DFT results

- perovskite SrTiO3, (111) film at 0% biaxial strain, space group Cc, pseudocubic axes a ≤ b ≤ c, single domain at 0 K and fixed strain: DFT-PBEsol (remark: the same calculation in r2SCAN+rVV10 missed its lab check; functionals disagree over twofold along one direction; functionals disagree on whether it's polar; the cell is polar, so this may be a frozen ferroelectric's response; its symmetry isn't settled; omits the quantum motion that keeps real SrTiO3 non-polar) lowest principal static dielectric constant 161, middle eigenvalue of the static dielectric tensor 351, largest principal static dielectric constant 396
- perovskite SrTiO<sub>3</sub>/BaTiO<sub>3</sub> (110) superlattice, 1 and 3 cation planes in turn, stress-free, space group Pm, pseudocubic axes a ≤ b, single domain at 0 K and fixed strain: DFT-PBEsol (remark: the same calculation in r2SCAN+rVV10 missed its lab check; the cell is polar, so this may be a frozen ferroelectric's response; omits the quantum motion that keeps real SrTiO3 non-polar) lowest principal static dielectric constant 44.9, middle eigenvalue of the static dielectric tensor 82.7, largest principal static dielectric constant 109
- BaTiO<sub>3</sub> (perovskite), (111) film at +2% biaxial strain, space group Cm, pseudocubic axes a ≤ b ≤ c, single domain at 0 K and fixed strain: r2SCAN+rVV10 with PBEsol's Born charges and ε∞ (remark: this method missed its lab check; the cell is polar, so this may be a frozen ferroelectric's response) lowest principal static dielectric constant 20.9, middle eigenvalue of the static dielectric tensor 37.4, largest principal static dielectric constant 41.7
- perovskite cell of 4 SrTiO<sub>3</sub> units with 3 of its strontium atoms replaced by barium, lowest-energy config. found, stress = 0, SG Pm, pseudocubic a ≤ b ≤ c, single domain, 0 K, const. strain: DFT (LDA) (remark: the same calculation in r2SCAN+rVV10 missed its lab check; a lower form of the perovskite cell exists; functionals disagree over twofold along one direction; the cell is polar, so this may be a frozen ferroelectric's response; omits the quantum motion that keeps real SrTiO3 non-polar) lowest principal static dielectric constant 78.9, middle eigenvalue of the static dielectric tensor 149, largest principal static dielectric constant 243